r2SCAN meta-GGA gives Ruddlesden-Popper Ba2ZrO4 in I4/mmm, no. 139 an elastic stiffness c33 of 198.1 GPa, an elastic stiffness c44 of 45.31 GPa, an isotropic Poisson ratio (VRH) of 0.282, a polycrystalline longitudinal elastic wave velocity vl of 5.704 km s⁻¹, a transverse wave speed cT in a polycrystalline solid of 3.141 km s⁻¹ and a Debye characteristic temperature from elastic data of 405.8 K.
DFT-LDA predicts that C12H11Cl3CoN6 in P-1, no. 2 (at 3 GPa) has a calculated energy gap of 0.5 eV.
EAM (force field) gives PdNi6 intermetallic in R-3m, no. 166 a bulk modulus of 169 GPa.
DFT-LDA predicts that PuGa3 intermetallic in Pm-3m, no. 221 has a V/N of 18 Å³ per atom.